crystal	case	method	remark	result
a-La<sub>2</sub>Si<sub>2</sub>O<sub>7</sub>	reaction La-O + CH3OH → La-OCH3 + H-O of one molecule with one La-O bond, at one 2.36 Å bond picked for a low transition state, with the attacked La bonded to 6 O, and the leaving O to 1 Si and 2 La at angles of 101° and 165° to the bond, with the molecule beside it, before it reacts	r²SCAN+rVV10	a learned potential made the glass; other bonds change too	distance from the attacked La to the leaving O 2.42 Å; distance from the attacked La to the molecule's O 2.46 Å; distance from the molecule's O to the transferred H 1.02 Å; distance from the leaving O to the transferred H 3.40 Å
monoclinic gallia	Fe–Li complex (Fe<sub>Ga</sub>–Li<sub>Ga</sub>), charge +1, spin 3, on the Ga site with 4 O at a mean 1.84 Å and the Ga site with 6 O at a mean 2.00 Å, about C1 symmetry, nucleus: O with 2 Ga at 1.82 to 1.96 Å and 1 Fe at 1.97 Å, 1.97 Å from the atom with the most spin	HSE06	-	principal ¹⁷O hyperfine value (smallest in size) -9.02 MHz; principal ¹⁷O hyperfine value (middle in size) -11.7 MHz; principal ¹⁷O hyperfine value (largest in size) -16.4 MHz; core-polarization part of the isotropic ¹⁷O hyperfine coupling 3.17 MHz